Simulation summary

LDA run on PbMgSe2 (space group P4/mmm, no. 123) (remark: doubtful: it includes the strain energy of another functional's geometry) finished: formation enthalpy = -0.77 eV per atom
PET-OMat-S (machine-learned potential) run on HgSn2Se3 (space group I4/mmm) finished: formation enthalpy = -0.31 eV per atom
LDA run on SrGe2P2 (space group R-3m) (remark: doubtful: it includes the strain energy of another functional's geometry) finished: formation enthalpy = -0.46 eV per atom
PBEsol run on FeSi5 (space group I4/mcm, no. 140) finished: formation enthalpy = -0.09 eV per atom